DFT results

PET-OMAD-S (machine-learned potential) gives Ge5C3 (R3m) a formation energy of 0.48 eV/atom.
HSE gives MgZn2SSe2 (I-4m2) a formation energy of -1.05 eV/atom.
HSE gives Pd2GeSb (Pmc2_1) (remark: doubtful: it includes the strain energy of another functional's geometry) a formation energy of -0.51 eV/atom.
GGA-PBEsol gives MoAu2 (C2/c) a formation energy of 0.28 eV/atom.
DFT-LDA predicts that Zn3Si2GeP6 (C2) has a formation energy of -0.26 eV/atom.
HSE gives Ta3Mo4 (R-3m) (remark: doubtful: it includes the strain energy of another functional's geometry) a formation energy of -0.22 eV/atom.
r²SCAN gives MnGa2O4 (I-4) a formation energy of -1.96 eV/atom.
HSE gives Ta2MoIr (P4/mmm) a formation energy of -0.48 eV/atom.